Simulation summary

At the r2SCAN meta-GGA level, an O atom (bonded to 2 Ga and 1 Zn; to 3 Ga without the defect; 2.97 Å from the defect) at interstitial H (charge -1; as a hydroxyl; nearest metals Ga at 2.5 Å, Ga at 2.5 Å, Ga at 2.7 Å, Ga at 2.9 Å and Zn at 2.9 Å) in a-In–Ga–Zn–O with cation ratio In:Ga:Zn = 1:4:1 (remark: such values missed their lab check; a learned potential made the glass; metals trap two of the electrons, and in HSE06 such forms are almost never as stable as charge +1; includes a lasting rearrangement of the glass) shows a ¹⁷O quadrupole coupling constant (C_Q) of 6.83 MHz and an EFG asymmetry parameter η of 0.50. At the LAK on r²SCAN geometries level, an O atom (bonded to 2 In and 2 Ga at 1.94 to 2.37 Å) in a-In–Ga–Zn–O with cation ratio In:Ga:Zn = 2:3:1 (non-defective cell, melt-quench realization 8) (remark: such values missed their lab check; a learned potential made the glass) shows a ¹⁷O quadrupole coupling constant (C_Q) of 1.69 MHz. According to LAK on r²SCAN geometries, an O atom (bonded to 1 Ga and 3 Zn; 3.19 Å from the defect) at an O vacancy with one H 3.0 Å away (charge -1; as H on metal; the missing O was bonded to 2 Ga and 2 Zn; the metals nearest to the vacant site are Ga at 1.1 Å, Ga at 1.7 Å, Zn at 2.5 Å, Ga at 3.2 Å and Zn at 3.4 Å) in amorphous Ga-Zn oxide (Ga:Zn = 2:1) (remark: such values missed their lab check; a learned potential made the glass; metals trap two of the electrons; includes a lasting rearrangement of the glass) has a ¹⁷O quadrupole coupling constant (C_Q) of 3.61 MHz. According to LAK on r²SCAN geometries, an O atom (bonded to 3 In and 1 Zn at 1.95 to 2.23 Å) in a-In–Ga–Zn–O with cation ratio In:Ga:Zn = 2:1:2 (non-defective cell, melt-quench realization 7) (remark: such values missed their lab check; a learned potential made the glass) has a ¹⁷O quadrupole coupling constant (C_Q) of -1.93 MHz. According to LAK on r²SCAN geometries, an O atom (bonded to 1 In and 3 Zn; 3.15 Å from the defect) at two interstitial H from a split H2 (charge 0; as one H on metal and a hydroxyl; the metals nearest to either H are Zn at 1.9 Å, In at 1.9 Å, Ga at 2.4 Å, In at 2.5 Å and Zn at 3.2 Å) in InGaZnO₄ (amorphous, low density, 4.75 g/cm³) (remark: such values missed their lab check; a learned potential made the glass) has a ¹⁷O quadrupole coupling constant (C_Q) of 1.54 MHz. According to r2SCAN meta-GGA, an O atom (bonded to 3 Ga; 3.82 Å from the defect) at an O vacancy (charge +2; the missing O was bonded to 3 Ga; nearest metals Ga at 2.4 Å, Ga at 2.7 Å, Ga at 2.8 Å, Ga at 3.0 Å and Ga at 3.0 Å) in amorphous Ga₂O₃ (remark: such values missed their lab check; a learned potential made the glass) has a ¹⁷O quadrupole coupling constant (C_Q) of 5.90 MHz and an EFG asymmetry parameter η of 0.62. At the HSE06 on r²SCAN geometries level, an O atom (bonded to 2 In and 1 Ga; to 3 In and 1 Ga without the defect; 2.75 Å from the defect) at an O vacancy holding one H (charge +1; as H on metal; the missing O was bonded to 3 In and 1 Ga; nearest metals In at 2.1 Å, In at 2.1 Å, Ga at 2.4 Å, In at 2.6 Å and In at 3.6 Å) in a-InGaO (In:Ga = 3:1) (remark: such values missed their lab check; a learned potential made the glass) shows a ¹⁷O quadrupole coupling constant (C_Q) of 2.99 MHz. According to HSE06 on r²SCAN geometries, an O atom (bonded to 1 Ga and 2 Zn; 2.83 Å from the defect) at an O vacancy holding one H (charge -1; as H on metal; the missing O was bonded to 2 In, 1 Ga and 1 Zn; nearest metals Ga at 1.6 Å, In at 2.1 Å, In at 2.2 Å, Zn at 2.9 Å and Zn at 3.0 Å) in a-In–Ga–Zn–O with cation ratio In:Ga:Zn = 3:2:1 (remark: such values missed their lab check; a learned potential made the glass; it may ionize in a larger cell; metals trap two of the electrons, and in HSE06 such forms are almost never as stable as charge +1) has a ¹⁷O quadrupole coupling constant (C_Q) of -3.61 MHz. At the r2SCAN meta-GGA level, an O atom (bonded to 2 In and 2 Zn; 2.35 Å from the defect) at interstitial H (charge -1; as a hydroxyl; nearest metals Zn at 2.5 Å, In at 2.5 Å, Zn at 2.6 Å, In at 2.7 Å and Zn at 2.7 Å) in a-InZnO (In:Zn = 1:3) (remark: such values missed their lab check; a learned potential made the glass; it may ionize in a larger cell; metals trap two of the electrons, and in HSE06 such forms are almost never as stable as charge +1; the sign means little, as η is near 1) shows a ¹⁷O quadrupole coupling constant (C_Q) of -2.24 MHz and an EFG asymmetry parameter η of 0.90. At the LAK on r²SCAN geometries level, an O atom (bonded to 3 In; 3.18 Å from the defect) at interstitial H (charge +1; as a hydroxyl; nearest metals In at 2.6 Å, In at 2.8 Å, In at 2.9 Å, In at 2.9 Å and In at 3.1 Å) in amorphous In-Zn oxide (In:Zn = 5:1) (remark: such values missed their lab check; a learned potential made the glass) shows a ¹⁷O quadrupole coupling constant (C_Q) of 4.42 MHz. According to HSE06 on r²SCAN geometries, an O atom (bonded to 1 In and 2 Zn; 2.53 Å from the defect) at an O vacancy with two H 4.1 and 4.2 Å away (charge 0; as two H on metals; the missing O was bonded to 4 In; the metals nearest to the vacant site are In at 2.3 Å, In at 2.6 Å, In at 2.6 Å, In at 2.8 Å and Zn at 3.0 Å) in a-InZnO (In:Zn = 1:2) (remark: such values missed their lab check; a learned potential made the glass) has a ¹⁷O quadrupole coupling constant (C_Q) of 4.37 MHz. According to r2SCAN meta-GGA, an O atom (bonded to 1 Ga and 3 Zn; 3.13 Å from the defect) at an O vacancy holding two H (charge +2; as one H on metal and a hydroxyl; the missing O was bonded to 1 Ga and 3 Zn; nearest metals Ga at 1.7 Å, Zn at 2.1 Å, Zn at 2.3 Å, Zn at 2.9 Å and Ga at 3.4 Å) in amorphous Ga-Zn oxide (Ga:Zn = 1:2) (remark: such values missed their lab check; a learned potential made the glass) has a ¹⁷O quadrupole coupling constant (C_Q) of -2.02 MHz and an EFG asymmetry parameter η of 0.62. According to HSE06 on r²SCAN geometries, an O atom (bonded to 2 In and 2 Zn; 3.02 Å from the defect) at an O vacancy holding one H (charge +1; as H on metal; the missing O was bonded to 4 Zn; nearest metals Zn at 1.9 Å, Zn at 2.0 Å, Zn at 2.1 Å, Zn at 2.1 Å and Zn at 3.5 Å) in amorphous In-Zn oxide (In:Zn = 1:5) (remark: such values missed their lab check; a learned potential made the glass) has a ¹⁷O quadrupole coupling constant (C_Q) of 2.65 MHz. At the r2SCAN meta-GGA level, an O atom (bonded to 3 Ga; 3.78 Å from the defect) at an O vacancy holding one H (charge -1; as H on metal; the missing O was bonded to 3 Ga; nearest metals Ga at 1.6 Å, In at 2.2 Å, Ga at 2.3 Å, Ga at 2.9 Å and Ga at 3.4 Å) in a-InGaO (In:Ga = 1:2) (remark: such values missed their lab check; a learned potential made the glass; metals trap two of the electrons, and in HSE06 such forms are almost never as stable as charge +1) shows a ¹⁷O quadrupole coupling constant (C_Q) of 5.85 MHz and an EFG asymmetry parameter η of 0.34. According to LAK on r²SCAN geometries, an O atom (bonded to 1 In, 2 Ga and 1 Zn; 3.05 Å from the defect) at an O vacancy (charge 0; the missing O was bonded to 1 In and 2 Zn; nearest metals Zn at 1.8 Å, In at 1.8 Å, Zn at 1.8 Å, In at 3.4 Å and In at 3.4 Å) in amorphous In-Ga-Zn oxide (In:Ga:Zn = 1:3:2) (remark: such values missed their lab check; a learned potential made the glass) has a ¹⁷O quadrupole coupling constant (C_Q) of -0.96 MHz. At the HSE06 on r²SCAN geometries level, an O atom (bonded to 3 Ga; 2.74 Å from the defect) at an O vacancy with one H 3.9 Å away (charge -1; as H on metal; the missing O was bonded to 2 Ga and 1 Zn; the metals nearest to the vacant site are Ga at 1.3 Å, Ga at 2.1 Å, In at 2.1 Å, Ga at 3.3 Å and Ga at 3.4 Å) in a-In–Ga–Zn–O with cation ratio In:Ga:Zn = 1:2:1 (remark: such values missed their lab check; a learned potential made the glass; metals trap two of the electrons, and in HSE06 such forms are almost never as stable as charge +1) shows a ¹⁷O quadrupole coupling constant (C_Q) of 4.87 MHz.